Calculated properties

r²SCAN run on Ti₆InBi (Amm2, no. 38) finished: logarithmic volume derivative of the magnetic moment = 2.71, bulk modulus B = 99.0 GPa